Computed values

OFR2 predicts that a Be substitutional on Pd (Be_{Pd}) (next to 2 Pd and 8 Ti) in Ti₃Pd₅ (space group #123) (20% Be) has a DOS within ~0.4 eV of E_F of 0.533 states/eV per atom. HSE06 gives Ta₂RuN₃ (101̄0) (space group #189) (17.7 Å film) a computed electronic band gap of 0.00 eV. r²SCAN+D3(BJ)-ATM+SOC predicts that an In substitutional on Zr (In_{Zr}) in ScZrRh₂ (space group #225) (1 in 8) has a substitution energy of 0.07 eV. r²SCAN+D3(BJ) gives W4Te7S (space group Pm) a ρ_calc of 9.145 g/cc, a mean nearest-neighbor separation of 2.688 angstrom, a lattice parameter along the a axis of 6.164 angstrom, a b-axis length of 3.457 angstrom, a unit-cell edge length c of 14.15 angstrom and a conventional-cell β of 90.93 deg. PET-OMat-S (machine-learned potential) gives TiAuAl (space group #187) a polycrystalline shear modulus in the Voigt-Reuss-Hill approximation of 58.21 GPa, a Young's modulus E in the Hill approximation of 150.8 GPa, an elastic tensor component C11 of 235.2 GPa, an elastic tensor component C12 of 106.0 GPa, an elastic tensor component C13 of 74.75 GPa and an elastic tensor component C33 of 157.0 GPa. r²SCAN gives Sc₂Sb (101) (space group #129) (3.7 Å film) an E_vac − E_F of 2.30 eV. r²SCAN gives PdSnTe₄ (space group #14) a DOS within ~0.4 eV of E_F of 0.517 states/eV per atom. GAM predicts that AuSnInSe₃ (space group #63) (remark: doubtful: it includes the strain energy of another functional's geometry) has a formation energy of -0.21 eV/atom. PBEsol predicts that CsSnFBr₂ (space group #11) has a K_0 of 15 GPa. AM05 gives a neutral Cd vacancy in ilmenite CdSnO3 (space group R-3) (40-atom cell, from the pure elements) (remark: doubtful: it includes the strain energy of another functional's geometry) a defect formation energy of 5.62 eV. r²SCAN gives the neutral Sc self-interstitial (Scᵢ) in Sc₅In₂Al (space group #139) (32-atom cell) a DOS within ~0.4 eV of E_F of 1.024 states/eV per atom. HSE06 gives Sc₂RuNi (110) (space group #225) (4.4 Å film) an E_vac − E_F of 3.68 eV.